Computed values

H at the (11-24)[1-100] symmetric tilt grain boundary in hcp Ru, most stable interstitial site, one solute atom per 0.65 nm²; r2SCAN meta-GGA (remark: this method missed its lab check); solute trapping energy relative to an interstitial site in bulk Ru, negative if trapped: -0.40 eV
N at the coincidence-site interface joining Ru(0001) to TiN(001), solute coverage 1 atom per 1.01 nm², 16:11 coincidence cell, 4.3° rotation, TiN strained 3.1% and -0.2%; RPBE (remark: not checked against measurements; an idealized interface, with no sites tried inside the TiN); lowest segregation energy, referenced to an interstitial site in bulk Ru (negative values favour segregation): -1.22 eV
C solute at the Ru(0001)∥bcc-Ta(110) CSL interface, Γ = 1/0.76 atoms/nm², 6:5 interface supercell, twisted by 19.5°, Ta lattice strained 0.2% and -1.8%; RPBE (remark: not checked against measurements; an idealized interface, with no sites tried inside the Ta); lowest segregation energy, referenced to an interstitial site in bulk Ru (negative values favour segregation): -1.61 eV
boron segregated at the Ru(0001)∥N-terminated WC-type TaN(0001) coincidence interface, substitution at the most compressed Ru site, coverage one solute per 1.01 nm², 16 and 13 surface cells matched, relative rotation 13.9°, TaN strained 2.2% and 2.2%; r2SCAN meta-GGA (remark: not checked against measurements; an idealized interface, with no sites tried inside the TaN); solute trapping energy relative to an interstitial site in bulk Ru, negative if trapped: -0.32 eV
N at the coincidence boundary between Ru (0001) and trigonal α-quartz SiO2 (0001) terminated by O, solute at an Ru site, 1.7 Å from the interface plane, 0.82 nm² of interface per solute atom, matching 13:4 surface unit cells, rotated 13.9°, SiO2 at -0.9% and -0.9% strain; r2SCAN meta-GGA (remark: not checked against measurements; an idealized interface, with no sites tried inside the SiO2); solute trapping energy relative to an interstitial site in bulk Ru, negative if trapped: -0.78 eV